Calculated properties

When the band of the bend of OH bonded to Si (the lower in wavenumber of 2 such; one mode per cell) at the reacting site after the step O-Ru(C5H5)* + H2O + H2O → O-Ru(OH)* + CpH + H2O (earlier: RuCp2 binds at O-H and loses Cp as CpH) on α-cristobalite SiO2(101) with 4.9 single silanols per nm² (1.6 nm² cell) is calculated with rev-vdW-DF2 (remark: not checked against measurements; the product may have lower forms), the infrared intensity per cell for polarization perpendicular to the surface is 13 km/mol.